PBE predicts that Al substituting for Zn (next to 4 S) in CdZn3S3Se in P3m1 (under +3% of biaxial strain in the (0001) plane (on the ordered crystal's own axes), 1 in 12) has a substitution energy of 0.68 eV.